Calculated properties

When C14H10BrN3 (Cc) is calculated with r2SCAN + spin-orbit coupling, the valence-band spin-splitting energy is 0.00 meV and the spin splitting Δ$_{CB}$ is 0.00 meV.
We ran r2SCAN + spin-orbit coupling on Ra$_{2}$HgF$_{6}$ (Immm) and found that its valence-band spin-splitting energy is 0.00 meV, its α (VB spin splitting) is 0.00 eV Å, its spin splitting Δ$_{CB}$ is 0.00 meV and its conduction-band spin-splitting coefficient α is 0.00 eV Å.
When C$_{28}$H$_{22}$N$_{4}$ (P-1) is calculated with r2SCAN + spin-orbit coupling, the valence-band spin-splitting energy is 0.00 meV, the α (VB spin splitting) is 0.00 eV Å, the spin splitting Δ$_{CB}$ is 0.00 meV and the conduction-band spin-splitting coefficient α is 0.00 eV Å.
When COSCl$_{2}$ (P2$_{1}$/c) is calculated with r2SCAN + spin-orbit coupling, the valence-band spin-splitting energy is 0.00 meV, the α (VB spin splitting) is 0.00 eV Å, the spin splitting Δ$_{CB}$ is 0.00 meV and the conduction-band spin-splitting coefficient α is 0.00 eV Å.
When C22H18N2O4 (P-1) is calculated with r2SCAN + spin-orbit coupling, the valence-band spin-splitting energy is 0.00 meV, the α (VB spin splitting) is 0.00 eV Å, the spin splitting Δ$_{CB}$ is 0.00 meV and the conduction-band spin-splitting coefficient α is 0.00 eV Å.
When rhombohedral KTi2V3O12 (R-3c) is calculated with r2SCAN + spin-orbit coupling, the valence-band spin-splitting energy is 0.00 meV, the α (VB spin splitting) is 0.00 eV Å, the spin splitting Δ$_{CB}$ is 0.00 meV and the conduction-band spin-splitting coefficient α is 0.00 eV Å.
We ran r2SCAN + spin-orbit coupling on Rb$_{3}$BaZn$_{2}$F$_{9}$ (P-3m1) and found that its valence-band spin-splitting energy is 0.00 meV, its α (VB spin splitting) is 0.00 eV Å, its spin splitting Δ$_{CB}$ is 0.00 meV and its conduction-band spin-splitting coefficient α is 0.00 eV Å.
When BaSi$_{6}$ON$_{8}$ (Imm2) is calculated with r2SCAN + spin-orbit coupling, the valence-band spin-splitting energy is 0.00 meV and the spin splitting Δ$_{CB}$ is 0.00 meV.
We ran r2SCAN + spin-orbit coupling on α-Zr$_{2}$O(PO$_{4}$)$_{2}$ (C2/m) and found that its valence-band spin-splitting energy is 0.00 meV, its α (VB spin splitting) is 0.00 eV Å, its spin splitting Δ$_{CB}$ is 0.00 meV and its conduction-band spin-splitting coefficient α is 0.00 eV Å.
When Tl(IO3)3 (R-3) is calculated with r2SCAN + spin-orbit coupling, the valence-band spin-splitting energy is 0.00 meV, the α (VB spin splitting) is 0.00 eV Å, the spin splitting Δ$_{CB}$ is 0.00 meV and the conduction-band spin-splitting coefficient α is 0.00 eV Å.
When C$_{18}$H$_{13}$BrO$_{2}$S (P2$_{1}$) is calculated with r2SCAN + spin-orbit coupling, the valence-band spin-splitting energy is 0.00 meV and the spin splitting Δ$_{CB}$ is 0.00 meV.
When Rb2MgSnTe4 (I-42m) is calculated with r2SCAN + spin-orbit coupling, the valence-band spin-splitting energy is 0.00 meV, the spin splitting Δ$_{CB}$ is 0.00 meV and the conduction-band spin-splitting coefficient α is 0.08 eV Å.
When C$_{11}$H$_{14}$Cl$_{2}$O (P2$_{1}$) is calculated with r2SCAN + spin-orbit coupling, the valence-band spin-splitting energy is 0.00 meV and the spin splitting Δ$_{CB}$ is 0.00 meV.
When RbLuBeSe$_{3}$ (Cmcm) is calculated with r2SCAN + spin-orbit coupling, the valence-band spin-splitting energy is 0.00 meV, the α (VB spin splitting) is 0.00 eV Å, the spin splitting Δ$_{CB}$ is 0.00 meV and the conduction-band spin-splitting coefficient α is 0.00 eV Å.
We ran r2SCAN + spin-orbit coupling on KH$_{2}$PO$_{4}$ (Cc) and found that its valence-band spin-splitting energy is 0.00 meV and its spin splitting Δ$_{CB}$ is 0.00 meV.
When Fr$_{5}$CuO$_{2}$Se (P4/mmm) is calculated with r2SCAN + spin-orbit coupling, the valence-band spin-splitting energy is 0.00 meV, the α (VB spin splitting) is 0.00 eV Å, the spin splitting Δ$_{CB}$ is 0.00 meV and the conduction-band spin-splitting coefficient α is 0.00 eV Å.
We ran r2SCAN + spin-orbit coupling on Sr(HSeO3)2 (P-1) and found that its valence-band spin-splitting energy is 0.00 meV, its α (VB spin splitting) is 0.00 eV Å, its spin splitting Δ$_{CB}$ is 0.00 meV and its conduction-band spin-splitting coefficient α is 0.00 eV Å.
We ran r2SCAN + spin-orbit coupling on Tl$_{6}$UO$_{12}$ (R-3) and found that its valence-band spin-splitting energy is 0.00 meV, its α (VB spin splitting) is 0.00 eV Å, its spin splitting Δ$_{CB}$ is 0.00 meV and its conduction-band spin-splitting coefficient α is 0.00 eV Å.
We ran r2SCAN + spin-orbit coupling on SrZn3(CO3)4 (R32) and found that its valence-band spin-splitting energy is 0.00 meV and its spin splitting Δ$_{CB}$ is 0.00 meV.
When C$_{2}$H$_{5}$Cd$_{2}$N$_{5}$O$_{8}$S$_{2}$ (P-1) is calculated with r2SCAN + spin-orbit coupling, the valence-band spin-splitting energy is 0.00 meV, the α (VB spin splitting) is 0.00 eV Å, the spin splitting Δ$_{CB}$ is 0.00 meV and the conduction-band spin-splitting coefficient α is 0.00 eV Å.
When C$_{18}$H$_{16}$ (P2$_{1}$/c) is calculated with r2SCAN + spin-orbit coupling, the valence-band spin-splitting energy is 0.00 meV, the α (VB spin splitting) is 0.00 eV Å, the spin splitting Δ$_{CB}$ is 0.00 meV and the conduction-band spin-splitting coefficient α is 0.00 eV Å.
When Li$_{2}$CaSnF$_{8}$ (I-4) is calculated with r2SCAN + spin-orbit coupling, the valence-band spin-splitting energy is 2 meV and the spin splitting Δ$_{CB}$ is 0.00 meV.
We ran r2SCAN + spin-orbit coupling on KNaP$_{3}$ (Fmmm) and found that its valence-band spin-splitting energy is 0.00 meV, its α (VB spin splitting) is 0.00 eV Å, its spin splitting Δ$_{CB}$ is 0.00 meV and its conduction-band spin-splitting coefficient α is 0.00 eV Å.
We ran r2SCAN + spin-orbit coupling on Bi$_{2}$O$_{2}$S (C2/c) and found that its valence-band spin-splitting energy is 0.00 meV, its α (VB spin splitting) is 0.00 eV Å, its spin splitting Δ$_{CB}$ is 0.00 meV and its conduction-band spin-splitting coefficient α is 0.00 eV Å.
We ran r2SCAN + spin-orbit coupling on NaGeBr$_{3}$ (R3c) and found that its valence-band spin-splitting energy is 0.00 meV and its spin splitting Δ$_{CB}$ is 0.00 meV.
We ran r2SCAN + spin-orbit coupling on CsIrTe$_{2}$ (R3m) and found that its valence-band spin-splitting energy is 18 meV and its spin splitting Δ$_{CB}$ is 37 meV.
We ran r2SCAN + spin-orbit coupling on AgAsF6 (Fm-3m) and found that its valence-band spin-splitting energy is 0.00 meV, its α (VB spin splitting) is 0.00 eV Å, its spin splitting Δ$_{CB}$ is 0.00 meV and its conduction-band spin-splitting coefficient α is 0.00 eV Å.
We ran r2SCAN + spin-orbit coupling on C$_{6}$H$_{9}$ClN$_{2}$O$_{6}$P$_{2}$ (P-1) and found that its valence-band spin-splitting energy is 0.00 meV, its α (VB spin splitting) is 0.00 eV Å, its spin splitting Δ$_{CB}$ is 0.00 meV and its conduction-band spin-splitting coefficient α is 0.00 eV Å.
When Rb$_{3}$K$_{3}$CaBr$_{8}$ (R-3m) is calculated with r2SCAN + spin-orbit coupling, the valence-band spin-splitting energy is 0.00 meV, the α (VB spin splitting) is 0.00 eV Å, the spin splitting Δ$_{CB}$ is 0.00 meV and the conduction-band spin-splitting coefficient α is 0.00 eV Å.
When Bi$_{4}$V$_{2}$O$_{11}$ (P1) is calculated with r2SCAN + spin-orbit coupling, the valence-band spin-splitting energy is 15 meV, the α (VB spin splitting) is 0.17 eV Å and the spin splitting Δ$_{CB}$ is 440 meV.
When AgZnInF$_{6}$ (P-31c) is calculated with r2SCAN + spin-orbit coupling, the valence-band spin-splitting energy is 0.00 meV, the α (VB spin splitting) is 0.00 eV Å, the spin splitting Δ$_{CB}$ is 0.00 meV and the conduction-band spin-splitting coefficient α is 0.00 eV Å.
When BaLaON (Pca21) is calculated with r2SCAN + spin-orbit coupling, the valence-band spin-splitting energy is 32 meV, the α (VB spin splitting) is 0.31 eV Å and the spin splitting Δ$_{CB}$ is 0.00 meV.